DFT results

compound, symmetry, case, functional, remark, result
HfO2, Pca21, "Al on Hf's site next to Y on Hf's site, charge -1, spin 1/2, about C1 symmetry, nucleus: O with 2 Hf at 2.05 to 2.09 Å and 1 Y at 2.13 Å, 2.93 Å from the atom with the most spin", r2SCAN on HSE06 geometries, this charge is never the stable one; the electron may be partly the host's own; in a test radical the isotropic part was over 25% off the all-electron value, ¹⁷O isotropic hyperfine coupling constant -4.83 MHz; anisotropic part b of the ¹⁷O hyperfine interaction (A∥ = a_iso + 2b) -4.13 MHz
"InGaZnO4 (amorphous, surface OH: 6.9 nm⁻²)", -, "band of the Ga-O stretch of OH bonded to Ga (the higher in wavenumber of 2 such; one mode per cell) at the reacting site before the step O-H* + Si(OEt)4 → O-Si(OEt)3* + EtOH, cell covering 1.2 square nanometres", r2SCAN+rVV10, "not checked against measurements; one small patch, and a learned potential made the glass", IR band intensity per simulation cell (electric field along the surface normal) 24 km/mol
bixbyite Dy2O3, -, "potassium on the dysprosium site, site 8a, first coordination shell 6 × O, average site–O distance 2.28 Å", DD-RSH-CAM, a charge may not be stable; the host's gap may be too wide; 4f levels left out, trap level E_t − E_v (0/−1) 2.06 eV; trap depth E_c − E_t (0/−1) 4.67 eV; trap level E_t − E_v (−1/−2) 2.26 eV; trap depth E_c − E_t (−1/−2) 4.47 eV
Si44O66 model of amorphous SiOₓ with x = 1.5, -, "reaction Si-Si + HCl → Si-Cl + H-Si of one molecule with one Si-Si bond, attack on Si bonded to 1 O and 3 Si at one representative 2.31 Å bond, displacing Si bonded to 3 O and 1 Si at 105°, 111° and 116° to the breaking bond", rev-vdW-DF2 on r2SCAN+rVV10 geometries, the same calculation in r2SCAN+rVV10 missed its lab check on reaction energies; the glass is a bond-switching model, "Δ_rE relative to the infinitely separated molecule and glass, negative if exoergic 0.01 eV"